According to r2SCAN+rVV10, the (011) surface of KZnInSbAs (Pnma, orthorhombic) has a surface energy of 0.54 J/m².

According to r2SCAN, the (100) surface of Co3CuN (Pm-3m) has a surface energy of 2.02 J/m².

According to r2SCAN, the (110) surface of LiLaMg2 (F-43m, cubic) has a surface energy of 0.85 J/m².

At the r2SCAN level, the (30-31) surface of Sc3Os3Ge2Si (P-62m, hexagonal) shows a surface energy of 2.31 J/m².

According to r2SCAN, the (010) surface of Hg5CdS6 (Cm, monoclinic) has a surface energy of 0.24 J/m².

According to r2SCAN, the (10-11) surface of MgTa3N4 (P6_3/mmc, hexagonal) has a surface energy of 2.48 J/m².

At the r2SCAN level, the (100) surface of Nb2Ru6B (Fm-3m, cubic) shows a surface energy of 2.98 J/m².

At the r2SCAN level, the (01-12) surface of TiSnF6 (R-3, rhombohedral) shows a surface energy of 0.08 J/m².

According to r2SCAN+rVV10, the (301) surface of ordered KIn0.5Ga0.5Sn2 (P2_1, monoclinic) has a surface energy of 0.62 J/m².

At the r2SCAN level, the (100) surface of AgInS2 (Pna2_1, orthorhombic) shows a surface energy of 0.44 J/m².

According to r2SCAN+rVV10, the (112) surface of HgZnGeS4 (I-4, tetragonal) has a surface energy of 0.63 J/m².

At the r2SCAN level, the (001) surface of Sc2Mo2C3 (C2/m) shows a surface energy of 2.11 J/m².